Calculated properties

Co₂PtPdCu₂ (space group P4̄m2) / MACE-MPA-0 (machine-learned potential) / highest zone-centre vibration of the computed cell 248.8 cm⁻¹